Calculated properties

When ThIrSb [#216] is calculated with r²SCAN, the heat of formation is -1.05 eV atom⁻¹. We ran r²SCAN on LiCr3O8 [#146] and found that its heat of formation is -1.95 eV atom⁻¹.